First-principles data

| Formula | Space group | System | Functional | E_surf [J/m^2] |
|---|---|---|---|---|
| CaPbMgTe3 | P3m1 | (01-13) slab | r2SCAN+rVV10 | 0.5 |
| CaFe2O4-type BaLa2O4 | - | (302) slab | DFT-r2SCAN | 0.8 |
| CdSn2As2 | R-3m | (0001) slab | r2SCAN+rVV10 | 0.5 |
| Ca3V2O8 | C2/m | (31-1) slab | r2SCAN+U | 0.7 |
| Zr4Mn3Fe3Co2 | Amm2 | (102) surface | DFT-r2SCAN | 2.2 |
| Mo35C4 | I4/mmm | (001) surface | DFT-r2SCAN | 2.0 |
| PbCdI4 | P21/c | (111) surface | r2SCAN+rVV10 | 0.2 |
| Mn2Co2Ni2SnGe | P-4m2 | (111) slab | DFT-r2SCAN | 1.8 |